Simulation summary

Task: estimate the DFT-r2SCAN result for orthorhombic Ge2 La6 Si1 [Immm, orthorhombic].
Answer: unscreened plasma energy of free electrons 1.39 eV, least unscreened plasma energy over polarisations 1.21 eV, lowest plasmon 12.43 eV, plasmonic quality −ε1/ε2 at 633 nm 0.11, sunlight absorbed by an opaque piece 43 % and daylight through a 10 nm film 24 %

Q: What does DFT-r2SCAN give for TiWZn [P4/nmm]?
A: The unscreened plasma energy of free electrons is 2.54 eV, the least unscreened plasma energy over polarisations is 1.46 eV, the lowest plasmon is 14.97 eV, the sunlight absorbed by an opaque piece is 40 %, the daylight through a 10 nm film is 14 % and the width of hyperbolic range is 0.00 eV.

Q: What does DFT-r2SCAN give for tetragonal Ni1 Rh2 Y3 [P4/mmm, tetragonal]?
A: The unscreened plasma energy of free electrons is 4.63 eV, the least unscreened plasma energy over polarisations is 4.23 eV, the lowest plasmon is 10.47 eV, the plasmonic quality −ε1/ε2 at 633 nm is 0.43, the sunlight absorbed by an opaque piece is 40 % and the daylight through a 10 nm film is 45 %.

Q: What does DFT-r2SCAN give for tetragonal Ag4 Ga3 La2 Mg1 [P-4m2, tetragonal]?
A: The unscreened plasma energy of free electrons is 4.00 eV, the least unscreened plasma energy over polarisations is 3.38 eV, the lowest plasmon is 11.23 eV, the plasmonic quality −ε1/ε2 at 633 nm is 0.36, the sunlight absorbed by an opaque piece is 37 % and the daylight through a 10 nm film is 35 %.

Task: estimate the r2SCAN+rVV10 result for cubic Au1 Bi1 Mg1 [F-43m, cubic].
Answer: unscreened plasma energy of free electrons 4.18 eV, lowest plasmon 12.07 eV, sunlight absorbed by an opaque piece 50 %, daylight through a 10 nm film 25 % and mean interband ε2 from 800 to 2500 nm 15

Task: estimate the DFT-r2SCAN result for trigonal S2 Sn1 Y3 [P-3m1, trigonal].
Answer: unscreened plasma energy of free electrons 3.85 eV, least unscreened plasma energy over polarisations 2.04 eV, lowest plasmon 16.26 eV, plasmonic quality −ε1/ε2 at 633 nm 0.32, sunlight absorbed by an opaque piece 43 % and daylight through a 10 nm film 50 %

Task: estimate the DFT-r2SCAN result for hexagonal Mg14 Ni1 Zr1 [P-6m2, hexagonal].
Answer: unscreened plasma energy of free electrons 3.58 eV, least unscreened plasma energy over polarisations 2.29 eV, lowest plasmon 11.65 eV, plasmonic quality −ε1/ε2 at 633 nm 0.88, sunlight absorbed by an opaque piece 25 % and daylight through a 10 nm film 20 %

Task: estimate the r2SCAN+rVV10 result for Sn3Sb2As [I4/mmm].
Answer: unscreened plasma energy of free electrons 7.74 eV, least unscreened plasma energy over polarisations 7.68 eV, lowest plasmon 15.14 eV, plasmonic quality −ε1/ε2 at 633 nm 1.1, sunlight absorbed by an opaque piece 19 % and daylight through a 10 nm film 12 %

Q: What does DFT-r2SCAN give for orthorhombic Ga4 Pd5 Y2 [Fmmm, orthorhombic]?
A: The unscreened plasma energy of free electrons is 3.71 eV, the least unscreened plasma energy over polarisations is 2.93 eV, the lowest plasmon is 13.04 eV, the plasmonic quality −ε1/ε2 at 633 nm is 0.47, the sunlight absorbed by an opaque piece is 40 % and the daylight through a 10 nm film is 41 %.

Q: What does DFT-r2SCAN give for LuNiSi2 [Cmcm]?
A: The unscreened plasma energy of free electrons is 4.94 eV, the least unscreened plasma energy over polarisations is 4.02 eV, the lowest plasmon is 17.93 eV, the sunlight absorbed by an opaque piece is 45 %, the daylight through a 10 nm film is 26 % and the width of hyperbolic range is 0.00 eV.

Q: What does DFT-r2SCAN give for Y3Pd2Ge4 [C2/m]?
A: The unscreened plasma energy of free electrons is 3.32 eV, the least unscreened plasma energy over polarisations is 2.82 eV, the lowest plasmon is 14.78 eV, the plasmonic quality −ε1/ε2 at 633 nm is 0.08, the sunlight absorbed by an opaque piece is 48 % and the daylight through a 10 nm film is 34 %.

Task: estimate the DFT-r2SCAN result for tetragonal Ag2 La1 Zn2 [I4/mmm, tetragonal].
Answer: unscreened plasma energy of free electrons 5.26 eV, least unscreened plasma energy over polarisations 4.03 eV, lowest plasmon 10.96 eV, plasmonic quality −ε1/ε2 at 633 nm 0.76, sunlight absorbed by an opaque piece 28 % and daylight through a 10 nm film 32 %

Q: What does DFT-r2SCAN give for hexagonal Ca1 Si6 Y2 [P6/mmm, hexagonal]?
A: The unscreened plasma energy of free electrons is 6.00 eV, the least unscreened plasma energy over polarisations is 4.25 eV, the lowest plasmon is 15.54 eV, the plasmonic quality −ε1/ε2 at 633 nm is 1.0, the sunlight absorbed by an opaque piece is 30 % and the daylight through a 10 nm film is 26 %.

Task: estimate the DFT-r2SCAN result for hexagonal Pb1 Pd1 Y1 [P-62m, hexagonal].
Answer: unscreened plasma energy of free electrons 3.09 eV, least unscreened plasma energy over polarisations 1.73 eV, lowest plasmon 13.01 eV, plasmonic quality −ε1/ε2 at 633 nm 0.10, sunlight absorbed by an opaque piece 44 % and daylight through a 10 nm film 27 %

Q: What does r2SCAN+U give for orthorhombic La<sub>4</sub>Ni<sub>3</sub>O<sub>10</sub> [Cmce, orthorhombic]?
A: The unscreened plasma energy of free electrons is 2.05 eV, the least unscreened plasma energy over polarisations is 0.19 eV, the lowest plasmon is 11.99 eV, the sunlight absorbed by an opaque piece is 78 %, the daylight through a 10 nm film is 83 % and the width of hyperbolic range is 0.33 eV.

Q: What does DFT-r2SCAN give for monoclinic Au1 Pd6 Sn1 [C2/m, monoclinic]?
A: The unscreened plasma energy of free electrons is 5.15 eV, the least unscreened plasma energy over polarisations is 5.03 eV, the plasmonic quality −ε1/ε2 at 633 nm is 0.43, the sunlight absorbed by an opaque piece is 35 %, the daylight through a 10 nm film is 25 % and the width of hyperbolic range is 0.00 eV.

Q: What does DFT-r2SCAN give for La2Rh2Zn [C2/c]?
A: The unscreened plasma energy of free electrons is 2.67 eV, the least unscreened plasma energy over polarisations is 2.53 eV, the lowest plasmon is 11.59 eV, the sunlight absorbed by an opaque piece is 45 %, the daylight through a 10 nm film is 23 % and the width of hyperbolic range is 0.00 eV.

Task: estimate the DFT-r2SCAN result for cubic Ag7 Sb1 [Fm-3m, cubic].
Answer: unscreened plasma energy of free electrons 6.02 eV, plasmonic quality −ε1/ε2 at 633 nm 1.9, sunlight absorbed by an opaque piece 21 %, daylight through a 10 nm film 35 % and mean interband ε2 from 800 to 2500 nm 59

Task: estimate the DFT-r2SCAN result for monoclinic Au1 Ga3 Mg3 [C2/m, monoclinic].
Answer: unscreened plasma energy of free electrons 5.47 eV, least unscreened plasma energy over polarisations 4.06 eV, lowest plasmon 12.82 eV, plasmonic quality −ε1/ε2 at 633 nm 0.15, sunlight absorbed by an opaque piece 30 % and daylight through a 10 nm film 15 %

Q: What does DFT-r2SCAN give for hexagonal Al1 Ir1 Sc1 [P-62m, hexagonal]?
A: The unscreened plasma energy of free electrons is 3.58 eV, the least unscreened plasma energy over polarisations is 2.72 eV, the lowest plasmon is 16.05 eV, the sunlight absorbed by an opaque piece is 41 %, the daylight through a 10 nm film is 24 % and the width of hyperbolic range is 0.00 eV.

Q: What does DFT-r2SCAN give for cubic Al4 Sc1 Sr1 [F-43m, cubic]?
A: The unscreened plasma energy of free electrons is 4.17 eV, the lowest plasmon is 13.56 eV, the sunlight absorbed by an opaque piece is 40 %, the daylight through a 10 nm film is 16 % and the mean interband ε2 from 800 to 2500 nm is 35.

Task: estimate the DFT-r2SCAN result for cubic Ba2 Eu1 O6 Re1 [Fm-3m, cubic].
Answer: unscreened plasma energy of free electrons 1.66 eV, lowest plasmon 1.34 eV, width of clear window above plasmon 2.25 eV, sunlight absorbed by an opaque piece 69 %, daylight through a 10 nm film 97 % and mean interband ε2 from 800 to 2500 nm 8.0

Q: What does DFT-r2SCAN give for monoclinic Fe1 Pt1 [C2/m, monoclinic]?
A: The unscreened plasma energy of free electrons is 5.93 eV, the least unscreened plasma energy over polarisations is 5.15 eV, the plasmonic quality −ε1/ε2 at 633 nm is 0.30, the sunlight absorbed by an opaque piece is 36 %, the daylight through a 10 nm film is 20 % and the width of hyperbolic range is 0.00 eV.

Task: estimate the DFT-r2SCAN result for orthorhombic Sn2 Y1 [Cmcm, orthorhombic].
Answer: unscreened plasma energy of free electrons 5.05 eV, least unscreened plasma energy over polarisations 4.16 eV, lowest plasmon 14.07 eV, plasmonic quality −ε1/ε2 at 633 nm 0.19, sunlight absorbed by an opaque piece 38 % and daylight through a 10 nm film 26 %

Task: estimate the DFT-r2SCAN result for Y5Pd2Sn [I4/mcm].
Answer: unscreened plasma energy of free electrons 1.95 eV, least unscreened plasma energy over polarisations 1.89 eV, lowest plasmon 12.81 eV, plasmonic quality −ε1/ε2 at 633 nm 0.21, sunlight absorbed by an opaque piece 45 % and daylight through a 10 nm film 36 %

Task: estimate the DFT-r2SCAN result for rhombohedral Al2 Mg1 Sc4 Zn1 [R-3m, rhombohedral].
Answer: unscreened plasma energy of free electrons 3.02 eV, least unscreened plasma energy over polarisations 2.92 eV, lowest plasmon 13.60 eV, plasmonic quality −ε1/ε2 at 633 nm 0.09, sunlight absorbed by an opaque piece 45 % and daylight through a 10 nm film 22 %

Task: estimate the DFT-r2SCAN result for tetragonal C1 O1 Ti2 [I4<sub>1</sub>/amd, tetragonal].
Answer: unscreened plasma energy of free electrons 5.73 eV, least unscreened plasma energy over polarisations 2.69 eV, lowest plasmon 7.39 eV, plasmonic quality −ε1/ε2 at 633 nm 0.62, sunlight absorbed by an opaque piece 38 % and daylight through a 10 nm film 49 %

Task: estimate the DFT-r2SCAN result for La2IrGa2 [C2/m].
Answer: unscreened plasma energy of free electrons 2.97 eV, least unscreened plasma energy over polarisations 2.67 eV, lowest plasmon 13.04 eV, sunlight absorbed by an opaque piece 43 %, daylight through a 10 nm film 25 % and width of hyperbolic range 0.00 eV

Task: estimate the DFT-r2SCAN result for monoclinic Mg6 Pd1 Zn5 [P2/m, monoclinic].
Answer: unscreened plasma energy of free electrons 6.79 eV, least unscreened plasma energy over polarisations 6.11 eV, lowest plasmon 12.02 eV, plasmonic quality −ε1/ε2 at 633 nm 1.9, sunlight absorbed by an opaque piece 16 % and daylight through a 10 nm film 21 %

Task: estimate the DFT-r2SCAN result for hexagonal Si1 Sn3 Zr5 [P6<sub>3</sub>/mcm, hexagonal].
Answer: unscreened plasma energy of free electrons 2.83 eV, least unscreened plasma energy over polarisations 2.17 eV, lowest plasmon 17.00 eV, sunlight absorbed by an opaque piece 48 %, daylight through a 10 nm film 24 % and width of hyperbolic range 0.00 eV

Task: estimate the DFT-r2SCAN result for Sr2Pd4InGe3 [P-4m2].
Answer: unscreened plasma energy of free electrons 4.68 eV, least unscreened plasma energy over polarisations 3.49 eV, lowest plasmon 12.63 eV, plasmonic quality −ε1/ε2 at 633 nm 1.1, sunlight absorbed by an opaque piece 32 % and daylight through a 10 nm film 42 %

Task: estimate the DFT-r2SCAN result for tetragonal Hf1 Pd4 Sc5 [P4/mmm, tetragonal].
Answer: unscreened plasma energy of free electrons 4.62 eV, least unscreened plasma energy over polarisations 2.54 eV, lowest plasmon 11.47 eV, plasmonic quality −ε1/ε2 at 633 nm 0.89, sunlight absorbed by an opaque piece 37 % and daylight through a 10 nm film 48 %